Relaxed structures from a DFT study of interstitial H near the interface of Al2SiO5 on GaN(0001)

They can include metastable forms and reference structures, such as a clean host or a free molecule. Learned potentials proposed many of the starting structures, and made any amorphous part.

A periodic cell (Al30Ga75H4N75O76Si15), relaxed in r2SCAN:
275
Lattice="11.4785 0 0 -0.4415 11.47 0 0.5053 -0.5656 23.5528" pbc="T T T"
N 3.569 0.901 0.01
N 0.463 1.661 0.042
N 2.691 3.949 0.039
N 10.259 7.851 0.044
N 7.211 8.598 0.024
N 0.963 10.128 0.028
N 9.352 10.873 0.043
N 8.055 5.548 0.067
Ga 8.43 0.733 0.452
Ga 5.364 1.484 0.484
Ga 7.549 3.724 0.527
Ga 4.508 4.481 0.538
Ga 3.621 7.484 0.549
Ga 10.673 3.002 0.622
Ga 1.406 5.278 0.595
Ga 9.859 6 0.587
Ga 6.679 6.816 0.609
Ga 0.57 8.315 0.641
Ga 5.822 9.814 0.562
Ga 2.793 10.532 0.584
Ga 2.237 2.185 0.663
Ga 8.909 9.081 0.701
Ga -0.358 11.379 0.697
N 8.457 0.679 2.447
N 5.385 1.433 2.464
N 7.584 3.728 2.498
N 4.507 4.479 2.52
N 9.818 6.027 2.546
N 3.611 7.532 2.531
N 5.834 9.863 2.521
N 2.748 10.6 2.543
N 2.29 2.181 2.589
N 10.682 2.971 2.569
N 1.421 5.277 2.553
N 6.712 6.796 2.564
N 0.555 8.315 2.572
N 8.934 9.089 2.618
N -0.357 11.368 2.614
Ga 6.706 0.172 3.148
Ga 8.901 2.456 3.147
Ga 3.637 0.909 3.179
Ga 0.523 1.692 3.221
Ga 5.824 3.214 3.151
Ga 2.75 3.985 3.173
Ga 11.137 4.757 3.193
Ga 8.038 5.513 3.162
Ga 4.943 6.263 3.163
Ga 1.876 7.041 3.222
Ga 10.264 7.803 3.21
Ga 7.146 8.577 3.193
Ga 4.071 9.317 3.168
Ga 0.993 10.099 3.215
Ga 9.335 10.89 3.2
N 6.716 0.162 5.111
N 3.633 0.914 5.138
N 8.922 2.449 5.109
N 5.831 3.215 5.114
N 2.751 3.98 5.135
N 11.146 4.749 5.141
N 8.047 5.51 5.123
N 4.952 6.272 5.122
N 7.155 8.574 5.142
N 4.074 9.328 5.132
N 9.361 10.878 5.147
N 0.543 1.686 5.166
N 1.873 7.047 5.17
N 10.267 7.811 5.156
N 0.99 10.102 5.161
Ga 7.598 3.724 5.75
Ga 11.577 -0.102 5.792
Ga 8.474 0.674 5.77
Ga 5.396 1.435 5.765
Ga 2.317 2.199 5.785
Ga 10.689 2.964 5.758
Ga 4.515 4.5 5.771
Ga 1.436 5.255 5.781
Ga 9.815 6.021 5.763
Ga 6.711 6.784 5.765
Ga 3.651 7.546 5.796
Ga 0.552 8.324 5.809
Ga 8.923 9.082 5.772
Ga 5.833 9.845 5.781
Ga 2.76 10.599 5.797
N 11.585 -0.106 7.749
N 8.485 0.667 7.721
N 5.394 1.436 7.718
N 10.706 2.963 7.711
N 7.604 3.717 7.707
N 4.521 4.512 7.731
N 1.448 5.259 7.731
N 9.829 6.017 7.708
N 6.716 6.782 7.716
N 3.666 7.541 7.748
N 8.935 9.075 7.718
N 5.839 9.838 7.738
N 2.321 2.199 7.753
N 0.565 8.337 7.764
N 2.763 10.594 7.76
Ga 8.945 2.452 8.33
Ga 5.825 3.227 8.345
Ga 11.16 4.747 8.337
Ga 8.049 5.518 8.317
Ga 6.713 0.155 8.351
Ga 3.643 0.905 8.381
Ga 0.541 1.683 8.356
Ga 2.772 3.994 8.383
Ga 4.979 6.277 8.446
Ga 1.9 7.048 8.373
Ga 10.265 7.805 8.352
Ga 7.175 8.554 8.38
Ga 4.085 9.311 8.427
Ga 1.003 10.122 8.432
Ga 9.365 10.853 8.363
N 8.066 5.505 10.245
N 6.7 0.166 10.3
N 3.639 0.904 10.344
N 0.535 1.68 10.318
N 8.967 2.454 10.293
N 5.815 3.233 10.298
N 11.19 4.742 10.292
N 1.907 7.059 10.304
N 10.28 7.787 10.292
N 7.19 8.544 10.312
N 9.344 10.861 10.31
N 2.779 4.001 10.361
N 4.997 6.271 10.43
N 4.088 9.292 10.38
N 1.002 10.156 10.436
Ga 7.607 3.732 10.793
Ga 9.823 6.008 10.842
Ga 8.463 0.671 10.873
Ga 5.393 1.437 10.912
Ga 2.308 2.198 10.871
Ga 10.722 2.977 10.92
Ga 1.466 5.305 10.917
Ga 0.561 8.318 10.895
Ga 11.511 -0.087 10.982
Ga 8.938 9.046 11.012
Ga 5.868 9.819 10.951
Ga 4.536 4.511 11.056
Ga 6.785 6.791 11.062
Ga 3.647 7.529 11.127
Ga 2.827 10.586 11.087
H 9.182 9.072 12.519
O 2.267 2.083 12.742
O 7.591 3.652 12.667
O 9.784 5.526 12.675
O 0.718 8.232 12.7
O 6.114 9.848 12.713
O 11.119 0.309 12.834
O 8.295 0.891 12.75
O 5.44 1.757 12.787
O 11.129 3.1 12.824
O 1.262 5.436 12.825
O 7.184 6.542 12.818
O 3.388 10.598 12.847
O 3.484 7.187 12.901
O 4.287 4.226 12.957
Al 8.127 5.214 13.346
Al 7.107 2.078 13.387
Al 11.219 4.784 13.365
Al 0.616 1.724 13.487
Al 3.884 2.253 13.604
Al 9.517 0.061 13.768
Al 2.213 6.572 13.85
Si 0.544 8.851 14.156
Si 6.48 9.847 14.242
O 8.167 10.018 14.298
O 1.405 10.197 14.368
Si 2.917 10.835 14.358
Si 4.431 4.794 14.51
O 3.495 0.937 14.713
O 10.54 9.021 14.661
O 7.224 2.404 15.039
O 8.509 4.904 15.022
O 5.69 5.628 14.987
O 1.16 7.531 15.017
O 6.003 8.536 15.041
O 6.411 -0.348 15.085
O 4.218 3.245 15.132
O 11.179 5.218 15.091
O 3.039 5.485 15.128
O 9.775 0.977 15.16
O 0.848 1.764 15.154
Al 9.059 9.047 15.52
Al 6.577 7.03 15.626
O 3.545 10.27 15.821
Si 9.794 4.862 15.92
O 8.279 7.544 16.01
Al 0.11 6.808 16.39
Si 6.771 2.393 16.54
Al 1.12 0.974 16.599
Al 5.184 11.017 16.632
Al 9.569 1.661 16.659
Al 3.811 2.31 16.679
O 10.075 3.429 16.689
O 5.431 1.446 16.823
O 9.058 10.187 16.833
O 0.771 10.697 16.819
O 1.646 3.583 17.012
Al 2.747 5.007 16.997
O 9.993 6.043 17.012
O 6.625 3.839 17.181
O 2.742 1.039 17.321
O 11.084 8.262 17.264
Al 2.62 10.656 17.346
O 7.941 1.585 17.414
O 1.436 6.221 17.366
O 6.497 6.771 17.471
Al 11.605 3.361 17.727
O 4.02 3.812 17.713
O 3.8 6.562 17.704
O 11.183 1.46 17.793
O 6.516 10.208 17.803
Al 8.46 6.881 17.876
Si 0.297 9.54 17.878
Si 8.138 9.983 18.124
O 1.915 9.094 18.155
O 4.156 10.76 18.177
Al 2.33 7.363 18.414
Si 5.221 6.857 18.497
Al 5.596 3.988 18.576
O 8.34 8.476 18.7
O 9.008 -0.098 19.002
O 8.707 5.429 19.09
O 11.11 10.327 19.086
O 11.199 4.223 19.158
O 4.96 8.281 19.203
Al 10.673 0.317 19.282
Al 7.675 1.523 19.338
Al 5.337 10.07 19.256
O 9.124 2.656 19.445
O 5.439 5.546 19.473
O 6.309 2.715 19.571
Si 9.619 4.231 19.634
O 6.737 0.092 20.03
O 2.036 6.958 20.008
O 10.726 1.028 20.924
O 5.241 9.921 21.128
O 1.751 -0.384 21.272
O 7.703 1.868 21.317
O 1.424 2.575 21.261
O 4.618 2.706 21.303
O 10.031 3.949 21.276
O 2.274 4.734 21.27
O 9.355 7.315 21.275
O 6.315 7.445 21.336
O 7.903 9.835 21.282
Si 6.281 2.879 21.399
O 6.742 4.431 21.43
O 4.033 6.606 21.447
O 0.163 8.692 21.417
O 2.865 8.931 21.392
Al 9.436 2.224 21.514
Al 0.418 4.263 21.52
Al 5.673 5.811 21.486
O 0.285 6.071 21.462
Si 2.377 6.362 21.463
Si 6.617 10.775 21.487
Al 4.565 8.353 21.591
Al 0.862 1.004 21.743
Al 3.045 3.229 21.738
Al 7.877 8.123 21.673
Si 10.838 7.341 21.84
Si 1.484 9.578 21.809
H 4.025 0.328 22.542
H 8.528 4.99 22.599
H 9.881 10.224 22.577
N 7.129 -0.372 23.255
N 9.455 1.949 23.412
N 6.308 2.658 23.359
N 2.304 6.51 23.353
N 11.674 4.166 23.472
N 5.468 5.683 23.496
N 4.599 8.69 23.519

A periodic cell (Al60Ga150H9N150O152Si30, charge +1), relaxed in HSE06:
551
Lattice="11.037 11.47 0 -11.92 11.47 0 0.5053 -0.5656 23.5528" pbc="T T T"
N -10.487 10.128 0.046
N -8.335 12.39 0.032
N 3.143 12.393 0.042
N 0.469 1.659 0.067
N 2.699 3.96 0.096
N -3.405 5.547 0.085
N -1.198 7.842 0.075
N -4.246 8.592 0.058
N 7.23 8.6 0.063
N 0.988 10.136 0.054
N -2.105 10.863 0.093
N 9.379 10.867 0.084
N 0.023 13.13 0.075
N 2.244 15.428 0.092
N -3.854 17.013 0.085
N -1.645 19.307 0.068
Ga 3.631 7.535 0.545
Ga -3.473 12.167 0.532
Ga 8.02 12.196 0.499
Ga -6.538 12.96 0.489
Ga 4.942 12.96 0.504
Ga 7.13 15.197 0.549
Ga 3.19 18.994 0.538
Ga -0.793 2.999 0.649
Ga 1.423 5.296 0.641
Ga -1.605 6 0.624
Ga -4.789 6.812 0.634
Ga -5.636 9.819 0.569
Ga 5.844 9.832 0.574
Ga -8.666 10.55 0.594
Ga 2.811 10.556 0.606
Ga -4.358 15.204 0.577
Ga -7.408 15.979 0.577
Ga 4.06 15.979 0.585
Ga 0.961 16.76 0.62
Ga -2.055 17.471 0.616
Ga -5.232 18.291 0.634
Ga 0.583 8.329 0.669
Ga -2.546 9.071 0.736
Ga -11.812 11.375 0.721
Ga -0.338 11.375 0.732
Ga -9.678 13.66 0.695
Ga 1.802 13.659 0.702
Ga -1.227 14.469 0.677
Ga 0.137 19.794 0.653
Ga -2.987 20.548 0.729
N -3.883 3.737 2.517
N 3.613 7.562 2.541
N -5.636 9.876 2.531
N 5.843 9.881 2.537
N -3.455 12.149 2.502
N 8.028 12.158 2.482
N -6.524 12.913 2.473
N 4.953 12.914 2.484
N -4.327 15.207 2.533
N -7.409 15.964 2.55
N 3.17 19.026 2.532
N -0.791 2.978 2.595
N 1.427 5.295 2.59
N -1.655 6.037 2.578
N -4.76 6.805 2.588
N 0.558 8.333 2.6
N -2.536 9.095 2.649
N -8.723 10.614 2.554
N 2.753 10.618 2.566
N -11.826 11.376 2.637
N -0.351 11.376 2.647
N -9.629 13.66 2.617
N 1.847 13.66 2.624
N -1.232 14.447 2.612
N 4.064 15.964 2.554
N 0.977 16.761 2.575
N -2.099 17.504 2.573
N -5.201 18.278 2.589
N 0.117 19.798 2.587
N -2.976 20.568 2.644
Ga 0.526 1.698 3.25
Ga -2.57 2.466 3.176
Ga 2.751 3.995 3.194
Ga -0.337 4.764 3.217
Ga -3.435 5.521 3.186
Ga -6.537 6.284 3.174
Ga 4.941 6.286 3.173
Ga 1.883 7.062 3.24
Ga -1.207 7.813 3.24
Ga -4.327 8.588 3.21
Ga 7.152 8.593 3.208
Ga -7.404 9.335 3.176
Ga 4.077 9.339 3.183
Ga -10.478 10.111 3.234
Ga 1.001 10.114 3.247
Ga -2.131 10.891 3.239
Ga 9.348 10.897 3.225
Ga -5.215 11.652 3.177
Ga 6.273 11.657 3.173
Ga -8.278 12.392 3.194
Ga 3.202 12.394 3.204
Ga -3.014 13.933 3.184
Ga -6.093 14.694 3.169
Ga 5.389 14.697 3.165
Ga 2.304 15.467 3.195
Ga -0.781 16.238 3.222
Ga -3.878 16.996 3.189
Ga 1.438 18.527 3.229
Ga -1.649 19.284 3.231
Ga 0.086 13.167 3.263
N -2.557 2.464 5.133
N -3.432 5.524 5.144
N -6.534 6.289 5.133
N 4.943 6.291 5.132
N -7.409 9.349 5.141
N 4.07 9.353 5.147
N -5.205 11.651 5.136
N 6.278 11.654 5.135
N -2.999 13.933 5.139
N -6.09 14.699 5.126
N 5.391 14.701 5.125
N -3.875 16.995 5.145
N 0.536 1.695 5.195
N 2.742 3.989 5.153
N -0.337 4.76 5.163
N 1.867 7.065 5.185
N -1.212 7.83 5.186
N -4.324 8.594 5.162
N 7.154 8.596 5.16
N -10.491 10.12 5.181
N 0.986 10.123 5.194
N -2.116 10.89 5.183
N 9.363 10.892 5.171
N -8.29 12.4 5.153
N 3.189 12.403 5.163
N 0.095 13.165 5.206
N 2.3 15.46 5.156
N -0.778 16.229 5.166
N 1.426 18.531 5.176
N -1.653 19.299 5.177
Ga 0.094 -0.09 5.825
Ga 2.309 2.209 5.805
Ga -0.793 2.978 5.785
Ga -3.882 3.737 5.766
Ga 4.507 4.512 5.769
Ga 1.431 5.272 5.793
Ga -1.663 6.037 5.779
Ga -4.772 6.799 5.767
Ga 6.704 6.802 5.764
Ga -7.837 7.567 5.793
Ga 3.642 7.571 5.797
Ga 0.553 8.343 5.832
Ga -2.557 9.098 5.8
Ga 8.923 9.101 5.79
Ga -5.653 9.865 5.788
Ga 5.827 9.869 5.79
Ga -8.725 10.617 5.815
Ga 2.755 10.621 5.823
Ga -0.349 11.381 5.838
Ga -3.443 12.16 5.796
Ga 8.04 12.161 5.794
Ga -6.533 12.925 5.778
Ga 4.952 12.927 5.78
Ga 1.869 13.681 5.813
Ga -1.235 14.448 5.79
Ga -4.326 15.208 5.765
Ga 4.068 15.979 5.771
Ga 0.99 16.742 5.793
Ga -2.105 17.508 5.776
Ga 0.114 19.812 5.821
N -0.786 2.981 7.736
N -3.879 3.737 7.722
N 4.499 4.517 7.721
N 1.432 5.279 7.741
N -1.65 6.044 7.724
N -4.775 6.801 7.719
N 6.699 6.802 7.715
N -7.834 7.565 7.739
N 3.642 7.572 7.745
N 8.928 9.097 7.744
N -5.657 9.872 7.743
N 5.82 9.874 7.747
N -3.431 12.162 7.748
N 8.052 12.161 7.746
N -6.545 12.935 7.726
N 4.941 12.936 7.729
N -1.226 14.449 7.744
N -4.324 15.207 7.719
N 4.061 15.983 7.727
N 0.992 16.747 7.742
N -2.092 17.511 7.718
N 0.087 -0.094 7.791
N 2.301 2.207 7.776
N 0.563 8.364 7.787
N -2.553 9.099 7.755
N -8.733 10.616 7.781
N 2.744 10.623 7.791
N -0.358 11.38 7.806
N 1.86 13.678 7.786
N 0.125 19.83 7.774
Ga -3.429 5.537 8.307
Ga -5.213 11.669 8.341
Ga 6.273 11.669 8.347
Ga -3.874 17.01 8.298
Ga 0.519 1.7 8.385
Ga -2.545 2.478 8.372
Ga 2.749 4.008 8.383
Ga -0.329 4.763 8.353
Ga -6.533 6.285 8.394
Ga 4.94 6.286 8.394
Ga 1.886 7.062 8.384
Ga -1.21 7.83 8.367
Ga -4.33 8.584 8.359
Ga 7.151 8.584 8.352
Ga -7.412 9.33 8.422
Ga 4.064 9.335 8.431
Ga -2.138 10.873 8.422
Ga 9.348 10.87 8.417
Ga -8.287 12.394 8.403
Ga 3.2 12.4 8.407
Ga 0.08 13.172 8.396
Ga -2.99 13.95 8.368
Ga -6.105 14.722 8.354
Ga 5.382 14.72 8.362
Ga 2.31 15.48 8.386
Ga -0.77 16.234 8.351
Ga 1.447 18.532 8.381
Ga -1.647 19.299 8.353
Ga -10.491 10.139 8.464
Ga 0.988 10.144 8.472
N -3.405 5.551 10.235
N -3.852 17.026 10.225
N -2.531 2.496 10.335
N -0.314 4.762 10.305
N 1.891 7.063 10.317
N -1.178 7.825 10.309
N -4.343 8.575 10.3
N 7.141 8.573 10.291
N -5.221 11.705 10.268
N 6.269 11.699 10.275
N -2.976 13.972 10.334
N -6.113 14.742 10.301
N 5.377 14.737 10.314
N -0.755 16.229 10.305
N 1.456 18.527 10.315
N -1.61 19.286 10.29
N 0.498 1.698 10.35
N 2.736 4.01 10.352
N -6.534 6.262 10.356
N 4.933 6.265 10.354
N -7.409 9.3 10.378
N 4.059 9.314 10.393
N -2.182 10.873 10.408
N 9.311 10.861 10.398
N -8.291 12.387 10.375
N 3.201 12.403 10.379
N 0.062 13.17 10.376
N 2.297 15.481 10.36
N -10.502 10.172 10.482
N 0.974 10.186 10.494
Ga -1.649 6.045 10.849
Ga -4.332 15.276 10.837
Ga -2.095 17.517 10.835
Ga 2.28 2.211 10.875
Ga -3.877 3.799 10.857
Ga 1.431 5.308 10.946
Ga -4.757 6.783 10.887
Ga 6.713 6.786 10.879
Ga 0.58 8.332 10.939
Ga -5.64 9.89 10.897
Ga 5.845 9.884 10.891
Ga -3.497 12.202 10.948
Ga -6.532 12.947 10.925
Ga 4.968 12.942 10.943
Ga 1.852 13.685 10.88
Ga 0.988 16.778 10.948
Ga 0.141 19.794 10.937
Ga -0.779 3.013 10.972
Ga 4.492 4.513 11.035
Ga -2.58 9.028 11.002
Ga 8.909 9.02 10.988
Ga -0.447 11.411 11.035
Ga 11.045 11.412 11.037
Ga 8.003 12.188 10.953
Ga -1.226 14.488 10.968
Ga 4.06 15.982 11.028
Ga -7.839 7.522 11.102
Ga 3.634 7.528 11.104
Ga -8.668 10.593 11.106
Ga 2.813 10.617 11.117
H -2.49 8.705 12.498
H -2.89 20.117 12.471
O 5.994 10.293 12.614
O -5.451 10.359 12.609
O 2.216 2.111 12.736
O -3.896 3.839 12.71
O -1.679 5.685 12.697
O -4.602 6.437 12.681
O 0.981 8.226 12.745
O -4.373 15.323 12.685
O -2.134 17.146 12.679
O -5.076 17.897 12.668
O 0.53 19.641 12.748
O 1.189 5.479 12.847
O 7.911 12.546 12.826
O -3.604 12.602 12.831
O -6.494 13.307 12.785
O 5.03 13.286 12.818
O 1.807 13.568 12.763
O -0.39 0.383 12.893
O -0.376 3.174 12.882
O 4.143 4.178 12.908
O 3.566 7.108 12.888
O -8.183 10.426 12.876
O 3.294 10.652 12.899
O -0.875 11.877 12.92
O -0.807 14.635 12.896
O 3.734 15.633 12.903
O 0.738 16.922 12.853
O 3.131 18.524 12.877
Al 6.697 13.736 13.418
Al -4.856 13.774 13.399
Al 0.608 1.79 13.511
Al -0.327 4.851 13.477
Al -3.272 5.449 13.504
Al 0.192 13.255 13.474
Al -0.792 16.322 13.475
Al -3.732 16.908 13.485
Al -8.083 13.723 13.597
Al 3.451 13.732 13.6
Al 2.156 6.674 13.78
Al 1.719 18.114 13.773
Al 9.071 11.642 13.871
Al -2.468 11.704 13.856
O 8.159 10.074 13.99
O -3.339 10.165 14.04
Si -5.035 10.109 14.103
Si 6.474 10.057 14.09
Si 0.567 8.848 14.175
Si 0.123 20.271 14.177
Al 6.354 7.036 14.278
Al -5.089 7.083 14.28
Si 4.263 4.772 14.439
O -0.971 8.958 14.44
O -10.151 10.194 14.438
Si -8.619 10.798 14.364
Si 2.864 10.879 14.414
Si 3.877 16.259 14.422
O 1.364 10.217 14.466
O -1.412 20.299 14.473
O -3.324 7.103 14.625
O -5.524 8.68 14.631
O -8.491 12.365 14.615
O -3.789 18.484 14.611
O 5.973 8.641 14.655
O 2.938 12.467 14.75
O -5.898 5.644 14.824
O 5.556 5.593 14.827
Al 8.844 8.611 14.835
O -3.14 15.935 14.838
O -2.735 4.543 14.907
Al -2.616 8.693 14.86
O 2.951 5.539 15.097
O 1.152 7.555 15.057
O 6.079 11.177 15.15
O -4.844 13.889 15.072
O 6.78 13.856 15.091
O -7.864 14.734 15.126
O 3.756 14.74 15.116
O 2.521 16.947 15.078
O 0.747 18.999 15.072
O 0.782 1.73 15.187
O -0.273 5.274 15.247
O -5.442 11.213 15.174
O 0.155 13.05 15.186
O -0.733 16.739 15.254
H -1.193 12.739 15.364
O 9.321 12.174 15.461
O -2.179 12.418 15.495
O -7.927 10.297 15.826
O 3.59 10.343 15.836
Si -1.687 4.789 16.03
Si -2.165 16.251 16.007
Al 0.109 6.79 16.424
O 8.644 9.218 16.404
O -2.805 9.389 16.4
Al -0.309 18.219 16.417
Al 1.056 0.797 16.549
Al -6.332 11.134 16.645
Si -5.313 13.911 16.559
Si 6.331 13.901 16.58
Al 5.25 11.058 16.652
Al 0.771 12.453 16.673
Al 3.381 13.804 16.671
O -1.343 3.403 16.838
O -6.682 13.011 16.814
O 4.984 12.951 16.816
Al -8.361 13.911 16.753
O -1.811 14.86 16.834
O -10.704 10.557 16.876
O 0.854 10.707 16.917
O 1.254 14.938 16.881
Al 2.327 16.445 16.92
O 1.795 3.521 16.954
Al 2.787 5.081 16.967
O -1.735 6.153 16.959
Al 9.088 12.745 17.017
O -2.242 17.575 16.956
Al -2.479 12.99 17.212
O 6.164 15.34 17.226
O -5.331 15.353 17.223
O -0.277 8.247 17.309
O -9.252 12.448 17.293
O 1.464 6.213 17.418
Al -8.823 10.634 17.377
Al 2.718 10.67 17.409
O 2.381 12.512 17.367
O 1.039 17.604 17.403
O -0.733 19.593 17.401
O -4.249 13.024 17.495
O 7.408 13.084 17.554
Al 0.246 3.24 17.671
O 4.001 3.913 17.75
O 3.888 6.628 17.698
O 6.705 6.763 17.744
Al -0.223 14.772 17.721
O 3.552 15.297 17.706
O 3.466 18.038 17.679
O -4.74 6.769 17.761
Si -3.311 9.748 17.834
Si 8.179 9.668 17.823
O -4.926 10.143 17.789
O 6.574 10.119 17.76
O -0.175 1.375 17.864
Si 0.432 9.494 17.936
O -0.565 12.916 17.902
Si -0.022 20.866 17.971
Al -3.017 6.74 18.235
O -9.429 9.025 18.171
O 2.05 9.087 18.179
O -7.265 10.8 18.201
O 4.274 10.801 18.208
O 8.966 11.153 18.225
Al -3.498 18.174 18.232
O -2.552 11.267 18.257
Al 1.993 18.755 18.437
Si -6.15 6.866 18.516
Si 5.317 6.9 18.532
Al 2.414 7.35 18.456
Al 5.1 15.517 18.59
Al -6.369 15.562 18.599
O 8.464 8.414 18.809
O -2.984 8.465 18.77
O -0.136 4.077 19.144
Al -6.05 10.024 19.202
Al 5.485 10.055 19.228
O -0.23 10.224 19.179
O -2.732 13.978 19.176
O -0.612 15.605 19.174
O -0.642 21.645 19.206
O -2.603 5.313 19.262
O -6.519 8.274 19.253
O 4.985 8.311 19.271
Al 10.339 11.596 19.261
Al -1.149 11.651 19.268
O -3.116 16.736 19.263
Al -4.39 13.195 19.386
Al 7.113 13.196 19.413
O -2.305 2.548 19.497
O 4.929 17.02 19.54
O 5.364 5.591 19.559
O -5.717 14.3 19.643
O 5.751 14.261 19.639
Si -2.183 15.509 19.618
Si -1.68 4.088 19.66
O 6.682 11.534 19.972
O -4.829 11.571 20.017
O 1.619 18.404 20.043
O 2.068 6.975 20.055
O -0.776 0.895 20.898
O -1.248 12.382 20.924
O -6.129 9.988 21.06
O 5.356 10.026 21.086
O -1.831 15.191 21.234
O 1.435 2.563 21.328
O -1.321 3.824 21.291
O 2.328 4.729 21.321
O -2.083 7.29 21.312
O -5.125 7.472 21.347
O -3.449 9.816 21.342
O -10.177 11.08 21.314
O 1.281 11.093 21.311
O -4.181 13.537 21.283
O 0.97 14.031 21.308
O 1.865 16.189 21.314
O -2.549 18.769 21.312
O 6.335 7.504 21.367
O -8.561 9.011 21.373
O 2.924 9.059 21.378
O 8.039 9.839 21.359
O 7.219 13.436 21.353
O -7.294 14.117 21.417
O 4.163 14.103 21.418
Al -2.033 2.151 21.522
Al -5.81 5.854 21.512
Al 5.646 5.886 21.522
O 0.318 6.036 21.494
Si 2.395 6.36 21.504
O 4.033 6.692 21.517
Al -6.877 8.416 21.542
O 0.227 8.65 21.466
Si -4.73 10.762 21.479
Si 6.762 10.794 21.491
Si -5.662 14.434 21.501
Si 5.797 14.397 21.523
O 6.26 15.936 21.498
O -5.227 15.978 21.505
O -0.203 17.469 21.461
Si 1.98 17.816 21.492
O 3.611 18.13 21.497
O -0.212 20.095 21.464
Al 0.48 4.23 21.603
Al 4.599 8.446 21.555
Al 0 15.689 21.557
Al -3.55 8.107 21.719
Al 7.916 8.128 21.722
Al -2.464 13.568 21.661
Al 0.844 0.986 21.766
Al 3.061 3.213 21.803
Si -9.965 9.573 21.826
Si 1.513 9.592 21.834
Al 0.392 12.462 21.779
Al 2.599 14.676 21.802
Si -0.6 7.315 21.875
Si -1.063 18.77 21.863
H -2.937 4.996 22.619
H -1.599 10.218 22.629
H 9.887 10.222 22.621
H -7.887 11.825 22.566
H 3.597 11.826 22.576
H -3.405 16.457 22.62
N -4.743 11.117 23.245
N 6.738 11.125 23.261
N -2.009 1.932 23.424
N 2.311 6.524 23.385
N -5.59 14.152 23.401
N 5.869 14.156 23.422
N 1.864 17.985 23.361
N 0.218 4.169 23.532
N -6.009 5.706 23.532
N 5.467 5.715 23.54
N -6.853 8.729 23.498
N 4.624 8.742 23.512
N -2.46 13.382 23.503
N -0.25 15.626 23.504
